Computed values

- La$_{4}$CuAu$_{2}$Ge (Pmm2, No. 25): PBEsol average bond length from Cu to its 9 closest atoms 3.051 Å